DFT results

| formula | symmetry | system | functional | remark | result |
|---|---|---|---|---|---|
| CH₃ on Cu(111) | - | - | r2SCAN+rVV10//rev-vdW-DF2 | the same calculation in rev-vdW-DF2 missed its lab check | Ead (negative = bound) -1.70 eV; formation energy ΔEf with respect to gaseous CH₄ and H₂ 0.65 eV |
| the gas-phase reaction Zr(NHEt)(NMe2)3 → Zr(NMe2)3 + NHEt | - | - | a collision-limit estimate on ωB97M(2)//PBE0-D3(BJ) | not checked against measurements | log10 of an upper bound on the high-pressure rate constant in s⁻¹ at 200 °C -24.3; log10 of an upper bound on the high-pressure rate constant in s⁻¹ at 300 °C -16.7; log10 of an upper bound on the high-pressure rate constant in s⁻¹ at 400 °C -11.4 |
| oxygen interstitial in a-In₂O₃ | - | charge -2, as an oxide ion, with O bonded to In at 2.13 Å, In at 2.17 Å, In at 2.20 Å, In at 2.21 Å | r²SCAN | a learned potential made the glass | highest harmonic LVM wavenumber of the defect in a rigid host 544 cm-1; Bader charge on that O atom -1.31 e |
| diamond cubic Si | Fd-3m | interstitial Y, net spin 1 μB at charge +2 and 2 μB at charge +1 | HISS | the spin is unsure; from an extrapolated curve; such barriers missed their lab check, and real ones can be far lower | ΔEb for electron capture, q = +2 (classical, from potential energy curves along the configuration coordinate) 1.17 eV |
| complexation reaction [Sc(H₂O)₇]³⁺ + C₂H₆O₇P₂²⁻ = [Sc(C₂H₆O₇P₂)(H₂O)₅]⁺ + 2 H₂O in water | - | ligand, in any protonation state: 1-hydroxyethane-1,1-diphosphonate | ωB97M-V/SMD//B3LYP-D4 with 12 explicit outer waters | this method missed its lab check; the method's mean absolute error on like measurements is 1.8 log units | base-10 logarithm of the binding constant K at 25 °C 9.4; standard molar Gibbs energy of reaction at 25 °C -53.7 kJ/mol |
| CH₃CHO adsorbed on Ru/Si-terminated CsCl-type RuSi(110) | - | - | rev-vdW-DF2 | - | shortest C–Ru bond length between adsorbate and surface 2.23 Å; shortest O–Si bond length between adsorbate and surface 1.69 Å; C–H bond length in the adsorbate 1.10 Å; C–C bond length in the adsorbate 1.51 Å; C–O bond length in the adsorbate 1.44 Å |
| 3C-silicon carbide | F-43m | K dopant on a C site (K_C) | HSE | a less sure level; may be too deep | transition level ε(0/+) measured from the VBM 2.08 eV; donor ionization energy (0/+) 0.14 eV |
| the reaction H2* → 2 H* on Pt(111) | - | - | rev-vdW-DF2 | this method missed its lab check; the path may rise further; probably too high; it probably has a faster way to split; only an estimate, as no saddle converged | activation energy from the adsorbed reactant 0.04 eV; apparent activation energy relative to the gas-phase reactant -0.02 eV |